the third intermediate in the aqueous cleavage of the Ge-O bond of GeF3-OSiH3 (a cluster model of SiGe's oxide) by F⁻ (3 further explicit waters, etchant at 1 mol/L, associative path; at this point: adduct) was studied in B3LYP-D4/C-PCM, where its r(Ge–O_leaving) equals 2.032 Å.
the second transition state in the aqueous cleavage of the Ge-O bond of GeCl(OH)2-OGeH3 (a cluster model of GeO2) by H3PO4 (3 further explicit waters, etchant at 1 mol/L, associative path; at this point: H transfer) was studied in B3LYP-D4/C-PCM, where its r(Ge–O_leaving) equals 1.836 Å and its magnitude of the imaginary wavenumber equals 340 cm-1.
Within B3LYP-D4/C-PCM, the second intermediate in the aqueous cleavage of the Ge-O bond of Ge(OH)2F-OSiH3 (a cluster model of SiGe's oxide) by HCl (3 further explicit waters, etchant at 1 mol/L, its parts already together, associative path; at this point: adduct) is found to have a r(Ge–O_leaving) of 1.999 Å, an internuclear separation R(Ge–Cl) of the new bond of 2.186 Å and an angle of the new bond relative to the bond to the leaving group of 90 degrees.
the second transition state in the aqueous cleavage of the Ge-O bond of GeF3-OSiH3 (a cluster model of SiGe's oxide) by HF (3 further explicit waters, etchant at 1 mol/L, associative path; at this point: Ge-F forms and H transfer) was studied in B3LYP-D4/C-PCM, where its r(Ge–O_leaving) equals 1.761 Å, its magnitude of the imaginary wavenumber equals 35 cm-1, its d(Ge–F) of the forming bond equals 3.188 Å and its ∠(incoming group···central atom–leaving group) equals 70 degrees.